With RPBE + defect scattering theory, we obtain for Al2Lu (Fd-3m, cubic) (remark: not checked against measurements; this defect holds the excess only above a site fraction of about 1e-11 at 400 °C) a dilute-limit residual resistivity increase per at.% of excess Lu, off-stoichiometry accommodated by Lu antisites on the Al sublattice of 35.1 uOhm cm.